Calculated properties

DFT (r2SCAN) predicts that the C–vacancy complex (C(Si)–Vac(Si)) in zincblende silicon carbide (3C polytype, charge -1, Cs symmetry, local vibrational mode: the 2nd highest of 3, in a phonon gap) has an E_kin(atom)/E_kin(mode) for C at 1.69 Å from the defect's C (higher ratio of 2 such atoms) of 0.36, a fractional contribution to the mode kinetic energy from the lesser contributor of 2 carbon atoms 1.69 Å from the defect's carbon of 0.26 and a kinetic energy distribution (KED) fraction for the C atom in the defect of 0.14.

harmonic transition-state theory on r2SCAN+rVV10//rev-vdW-DF2 predicts that the reaction ZrCl* + H* → Zr* + HCl* on Al-terminated D023-ZrAl3(110) (remark: the same calculation in rev-vdW-DF2 missed its lab check on barriers; a lower minimum lies just before the saddle; no saddle was found on the path) has a log10(k_f/s⁻¹) at 200 °C, per site at unit coverages of -15.4, a log10(k_f/s⁻¹) at 300 °C, per site at unit coverages of -10.1 and a log10(k_f/s⁻¹) at 400 °C, per site at unit coverages of -6.4.

r2SCAN ΔSCF on r2SCAN+rVV10 geometries gives a C atom (in C2H6N; bonded to 3 H and N; one of 2 alike) of the adsorbed product of the step Hf(NMe2)4 → Hf(NMe2)3* + NMe2* on pristine Ta(110) (adsorbed at a surface density of 0.81 × 10¹⁴ per cm²) (remark: not checked against measurements; the product may have lower forms) a core-level C 1s binding-energy shift (relative to C bonded to 3 H and N in gaseous Hf(NMe2)4, a mean over 8 such atoms, after adding the adsorbate-free surface's work function) of -0.55 eV, an initial-state part of the C 1s shift (relative to C bonded to 3 H and N in gaseous Hf(NMe2)4, a mean over 8 such atoms, after adding the adsorbate-free surface's work function) of 1.93 eV and a final-state (screening) part of the C 1s shift (relative to C bonded to 3 H and N in gaseous Hf(NMe2)4, a mean over 8 such atoms, after adding the adsorbate-free surface's work function) of -2.48 eV.

HSE06 (relaxed in HSE06) predicts that H interstitial in 1:1:1 (In:Ga:Mg) amorphous In-Ga-Mg oxide (Fermi energy at E_C, chemical potential set by ½H₂) (remark: a learned potential made the glass; not checked against measurements; some of its traps are shallow in r2SCAN, and may ionise in a larger cell) has a root-mean-square deviation of the formation energy from its site average, charge -1 of 0.41 eV.

HSE06-D3(BJ)//r2SCAN+rVV10 gives the ligand transfer F* + GaCl3 → Cl* + GaFCl2, which hands Cl to a top Al atom (originally bonded to 2 O and 2 F) on surface-fluorinated α-Al₂O₃(0001), 10.2 F nm⁻² (1.37 nm² surface cell) (remark: r2SCAN+rVV10 missed its lab check on barriers; a higher saddle may lie on the way; the starting site has a lower form) an activation energy from the adsorbed state of 0.52 eV, a saddle-point energy relative to the separated reactants of -0.64 eV and a reverse barrier height referenced to the adsorbed products of 0.22 eV.

r2SCAN ΔSCF on r2SCAN+rVV10 geometries predicts that a Cl atom (bonded to Al of the surface) of reacted SiMe3Cl (split into C3H9Si (on F) and Cl (on Al)) on AlN(0001) surface with three F atoms per four surface Al atoms (adsorbed at a surface density of 1.00 × 10¹⁴ per cm²) (remark: its lab check passed, but had no case like this; the slab has an unscreened polarization field; the slab's own field lowers the top's lines by roughly 0.55 eV against the substrate's; other products may be lower) has a Cl 2p3/2 binding energy (referenced to the vacuum level of the adsorbate-free surface, calibrated to one measured line) of 204.70 eV.

optB86b-vdW gives a bilayer of α-In2Se3-type Al2Se3 (fourfold side up) on α-In2Se3-type Al2Se3 (fourfold side down) in AbBcA CaBbC stacking (stacking written from the bottom layer up, anion sites capitalized) (remark: not checked against measurements) an E_VBM − E_vac (top side) of -4.803 eV and a CBM vs. vacuum (top surface) of -3.246 eV.

DFT (r2SCAN) predicts that Al/Ta co-doped orthorhombic Pbcn HfO₂ with 6.25% Al and 6.25% Ta on the cation sites (coherent with the (001) plane of the polar phase at 0% biaxial strain, in its own most stable orientation, one SQS supercell (Hf₂₈Al₂Ta₂O₆₄)) (remark: not checked against measurements) has a calculated VBM–CBM gap (counting any defect levels) of 4.44 eV.

hybrid DFT (HSE06) gives the F–N complex (F(O)–N(O)) in monoclinic zirconium dioxide (charge -1, spin 1/2, on the O site with 4 Zr at a mean 2.21 Å and the O site with 3 Zr at a mean 2.09 Å, about C1 symmetry, nucleus: Zr with 6 O at 2.10 to 2.30 Å and 1 F at 2.18 Å, with the most spin) (remark: not checked against measurements) a ⁹¹Zr quadrupole coupling constant C_Q of -19.5 MHz and a η_EFG of 0.61.

r2SCAN on r2SCAN+rVV10 geometries predicts that a freestanding (112)-oriented tetragonal HfO₂ (P42/nmc) thin film with a thickness of 8 cation layers (3.6 × 3.6 × 5.2 Å cell setting, each surface with 1 × (2 N in place of 3 O) per 36 Å² cell) (remark: not checked against measurements; the bare film is only metastable; it may have no barrier to the lower form; only metastable) has an oxygen-to-nitrogen exchange reaction energy of the bare film with NH₃, evolving H₂O, per 3 O replaced by 2 N (negative when favoured) of 4.216 eV.

optB88-vdW//rev-vdW-DF2 predicts that Pt(CH3)3Cp adsorbed on Si-terminated PtSi(011) (axes b < a < c) precovered with 2.5 H per nm² (surface cell area 1.58 nm²) (remark: the same calculation in rev-vdW-DF2 missed its lab check on clean surfaces) has a formation energy (against Pt(CH3)3Cp(g)) of -0.89 eV and a ΔE_ads relative to the clean surface (positive = weaker adsorption) of 0.02 eV.

ωB97M-V//ωB97X-D3(BJ) gives the gas-phase dissociation Zr(OMe)3(OSiMe3)⁻ → Zr(OMe)3⁻ + OSiMe3 (remark: not checked against measurements; the ion is at best metastable) an energy of dissociation at 0 K of 5.05 eV.

DFT (r2SCAN) predicts that an O atom (bonded to 2 In, 1 Ga and 1 Zn; 2.99 Å from the defect) at an O vacancy (charge +2; the missing O was bonded to 2 In and 1 Ga; nearest metals In at 2.0 Å, Ga at 2.1 Å, Ga at 2.5 Å, In at 2.7 Å and Ga at 3.3 Å) in amorphous InGaZnO₄ quenched at 3 K/ps (remark: not checked against measurements; a learned potential made the glass; without the cell's charged background, about 0.2 eV higher per unit of positive charge; with the core hole its sign may differ) has an initial-state O 1s core-level shift (CLS) from the mean O binding energy in the defect-free film of 0.14 eV and an initial-state O 1s core-level binding energy shift relative to the same atom in the defect-free structure of -0.01 eV.

ωB97M-V on a saddle from the learned potential OrbMol-v2 predicts that the gas-phase ligand-exchange reaction RuF₅ + SiH₂I₂ → RuF₄I + SiH₂FI (remark: not checked against measurements; DFT didn't confirm this saddle) has a transition-state electronic energy relative to the separated reactants (quartet path, step 2 of 3) of -104.8 kJ/mol.

harmonic transition-state theory on RPBE//rev-vdW-DF2 gives MoBr₄* → MoBr₃* + Br* on Mo(110) precovered with 14.3 Zn/nm² (surface cell area 1.12 nm²) (remark: may be too fast, as any rise to the separated fragments isn't counted) a lg(k_fwd/s⁻¹) at 200 °C of 6.2, a lg(k_fwd/s⁻¹) at 300 °C of 7.4, a lg(k_fwd/s⁻¹) at 400 °C of 8.3 and a log10 of the reaction probability per gas-surface collision at 300 °C of -4.5.

RPBE on r2SCAN+rVV10 geometries gives one Au adatom on 4% biaxially tensile-strained free-standing monolayer 1H-MoS₂ with two S vacancies, one on each face, as near as they can be (remark: the same calculation in r2SCAN+rVV10 missed its lab check) an adsorption energy at the most stable site, relative to the isolated atom (positive = bound) of 2.37 eV, a relative energy of the permeation transition state (reference: isolated atom) of -0.78 eV, an energy change from an adatom on the pristine sheet to the most stable site of -1.98 eV and an energy difference between the penetration transition state and an adatom on the pristine sheet, positive if the transition state is higher of -0.40 eV.